trigonal scandium(III) sulfide (P-3m1), two-dimensional structure, 3 layers thick by rev-vdW-DF2 → conduction band minimum below the vacuum level 5.38 eV